## orthorhombic InCuO [No. 67]
GGA-PBEsol results
average DOS within approximately ±0.4 eV of the Fermi level: 0.156 states/eV per atom

## rhombohedral TlIn [No. 166]
GGA-PBE results
average DOS within approximately ±0.4 eV of the Fermi level: 0.538 states/eV per atom

## orthorhombic Co2Ni3Si10 [No. 71], +1.5% shear, axes [100] and [001]
GGA-PBE results
average DOS within approximately ±0.4 eV of the Fermi level: 0.186 states/eV per atom
E_strained − E_unstrained: 0.424 meV/atom
shearing stress (τ): 0.700 GPa

## Pd4SiGe3 [P21/m], at 6 GPa
GGA-PBEsol results
average DOS within approximately ±0.4 eV of the Fermi level: 0.266 states/eV per atom

## TaMo3S4Se4 [P3m1], +2% biaxial strain in the (0001) plane, other dimensions held
rev-vdW-DF2 results
average DOS within approximately ±0.4 eV of the Fermi level: 0.215 states/eV per atom
E_strained − E_unstrained: 10.77 meV/atom
half-trace of the in-plane stress tensor (compression negative): 4.467 GPa

## monoclinic Pt2Ni6GeSi7 [No. 6], at p = 5 GPa
GGA-PBE results
average DOS within approximately ±0.4 eV of the Fermi level: 0.293 states/eV per atom

## trigonal HfNbSi2C4 [No. 156]
LDA results
average DOS within approximately ±0.4 eV of the Fermi level: 0.266 states/eV per atom

## monoclinic Mn3NiCu2Al6 [No. 10], at p = 1.5 GPa
GGA-PBEsol results
average DOS within approximately ±0.4 eV of the Fermi level: 0.469 states/eV per atom
spin polarization near the Fermi level: -16.81 %
maximum local spin moment: 2.094 Bohr magnetons

## monoclinic HfZr2CN2 [No. 5], uniaxially strained by +3.6% along [010]
LAK results
average DOS within approximately ±0.4 eV of the Fermi level: 0.260 states/eV per atom

## monoclinic ordered Ge0.5Si4.5C2 [No. 8], (100) biaxial strain, ε = +1.5%
GFN1-xTB (tight binding) results
average DOS within approximately ±0.4 eV of the Fermi level: 0.081 states/eV per atom
E_strained − E_unstrained: 5.445 meV/atom
half-trace of the in-plane stress tensor (compression negative): 3.768 GPa

## orthorhombic AlB5As6 [No. 38]
LDA results
average DOS within approximately ±0.4 eV of the Fermi level: 0.061 states/eV per atom

## tetragonal Li6SiWS8 [No. 111]
RPBE results
average DOS within approximately ±0.4 eV of the Fermi level: 0.535 states/eV per atom

## orthorhombic TaW3S8 [No. 25]
rSCAN results
average DOS within approximately ±0.4 eV of the Fermi level: 0.201 states/eV per atom

## orthorhombic Li2NbSe2 [No. 42]
GGA-PBEsol results
average DOS within approximately ±0.4 eV of the Fermi level: 0.616 states/eV per atom
energy per atom referenced to the P-4m2-ordered phase with 67% unlike pairs: -86.52 meV/atom

## orthorhombic rhodium monogermanide [No. 62]
GGA-PBE results
average DOS within approximately ±0.4 eV of the Fermi level: 0.455 states/eV per atom

## Y2Ni8GaAl [Cmmm], -0.5% biaxial strain in the (010) plane
GGA-PBEsol results
average DOS within approximately ±0.4 eV of the Fermi level: 0.664 states/eV per atom
E_strained − E_unstrained: 0.609 meV/atom
half-trace of the in-plane stress tensor (compression negative): -1.491 GPa

## tetragonal NaPb5 [No. 113], with the lattice vectors of NaSn5
WC results
average DOS within approximately ±0.4 eV of the Fermi level: 0.470 states/eV per atom

## TiMoTe4 [P-3m1]
rev-vdW-DF2 results
average DOS within approximately ±0.4 eV of the Fermi level: 0.418 states/eV per atom

## La2RhIn8 [P4/mmm]
GGA-PBEsol results
average DOS within approximately ±0.4 eV of the Fermi level: 0.416 states/eV per atom

## orthorhombic MnFe2Pd4Pt5 [No. 25], with the lattice vectors of MnFe2Pd4Ni5
GGA-PBEsol results
average DOS within approximately ±0.4 eV of the Fermi level: 0.928 states/eV per atom
spin polarization near the Fermi level: -18.86 %
maximum local spin moment: 3.408 Bohr magnetons

## α-Fe2O3 [R-3c], no spin
WC results
average DOS within approximately ±0.4 eV of the Fermi level: 1.275 states/eV per atom

## Hf3TiN4 [P21/m], +1.2% biaxial strain in the (100) plane
GGA-PBE results
average DOS within approximately ±0.4 eV of the Fermi level: 0.326 states/eV per atom

## orthorhombic molybdenum hemicarbide, (001) biaxial strain, ε = +0.5%
LDA results
average DOS within approximately ±0.4 eV of the Fermi level: 0.560 states/eV per atom
E_strained − E_unstrained: 1.143 meV/atom
half-trace of the in-plane stress tensor (compression negative): 2.892 GPa

## Cd5HgTe6 [C2/m], at 4 GPa
GGA-PBE results
remark: doubtful
average DOS within approximately ±0.4 eV of the Fermi level: 0.298 states/eV per atom

## hexagonal Hf3Al3C5 [No. 194], (0001) biaxial strain, ε = +1%
r²SCAN results
average DOS within approximately ±0.4 eV of the Fermi level: 0.077 states/eV per atom

## Pt4Ni4Pd3Si5 [Pm], +0.75% shear strain between [010] and [001]
r²SCAN results
average DOS within approximately ±0.4 eV of the Fermi level: 0.456 states/eV per atom

## orthorhombic InAg3O2 [No. 67], at p = 6 GPa
GGA-PBEsol results
average DOS within approximately ±0.4 eV of the Fermi level: 0.204 states/eV per atom

## rhombohedral elemental bismuth [No. 166]
LDA results
remark: doubtful
average DOS within approximately ±0.4 eV of the Fermi level: 0.163 states/eV per atom
c-axis Drude plasma frequency: 1.692 eV
orientationally averaged ρλ figure of merit: 88.18 10⁻¹⁶ Ω m²
basal-plane resistivity scaling figure of merit (ρ_0λ): 77.53 10⁻¹⁶ Ω m²
bulk resistivity × MFP, c direction: 121.6 10⁻¹⁶ Ω m²

## Ta3AlC2 [P63/mmc], -2.25% uniaxial strain along [0001]
r²SCAN results
average DOS within approximately ±0.4 eV of the Fermi level: 0.196 states/eV per atom
E_strained − E_unstrained: 7.635 meV/atom
applied uniaxial stress (σ > 0 for tension): -7.786 GPa

## cubic TaSTe [No. 216], with the lattice vectors of ReSTe
GGA-PBEsol results
remark: doubtful
average DOS within approximately ±0.4 eV of the Fermi level: 0.640 states/eV per atom

## hexagonal Hf4C3Si [No. 194]
r2SCAN+SOC results
remark: doubtful
average DOS within approximately ±0.4 eV of the Fermi level: 0.186 states/eV per atom

## Mn3ZnC [Pm-3m], spins ferromagnetic
RPBE results
average DOS within approximately ±0.4 eV of the Fermi level: 0.717 states/eV per atom
spin polarization near the Fermi level: -33.08 %
maximum local spin moment: 2.383 Bohr magnetons
observed: Mn3ZnC (cubic, Pm-3m): ordered moment = 1.6 μB (for Mn, ferromagnetic cubic phase, between 233 K and 380 K)